crystal; system; theory; remark; result
amorphous SiO₂ surface with an OH density of 4.1 nm⁻²; "reaction O-H* + HfCp2Me2 → O-Hf(C5H5)2Me* + CH4 (HfCp2Me2 = bis(cyclopentadienyl)dimethylhafnium) at a full inhibitor layer of butylphosphonic acid (bound by BuPO3H2 + OH* → PC4H10O3* + H2O; 3.4 per nm²), less one molecule per cell,, 1.45 nm² cell"; r²SCAN+rVV10; "one patch of a glass that a learned potential made; the slab has a lower form"; "Bader charge of the reacting O atom at the transition state -1.52 e; Bader charge of the reacting H atom at the transition state 0.48 e; Bader charge of the reacting Hf atom at the transition state 2.27 e; Bader charge of the reacting C atom at the transition state -0.41 e"
amorphous Al₂O₃ surface with an OH density of 7.2 nm⁻²; "reaction O-H* + MoO2Cl2 → O-MoO2Cl* + HCl at a full inhibitor layer of 1-octanethiol (bound by OctSH + OH* → C8H17S* + H2O; 4.5 per nm²), 1.11 nm² cell"; r²SCAN+rVV10; "an unconfirmed saddle; one patch of a glass that a learned potential made; the slab has a lower form"; "Bader charge of the reacting O atom at the transition state -1.58 e; Bader charge of the reacting H atom at the transition state 0.40 e; Bader charge of the reacting Mo atom at the transition state 2.46 e; Bader charge of the reacting Cl atom at the transition state -0.44 e"
bare HfO₂(1̄11) in the monoclinic phase; reaction Hf(NMe2)4 → Hf(NMe2)3* + NMe2* (dissociative adsorption), 1.31 nm² cell; r²SCAN+rVV10; "other bonds change too; the saddle covers only a later part of the step"; "Bader charge of the reacting O atom at the transition state -1.37 e; Bader charge of the reacting N atom at the transition state -1.22 e"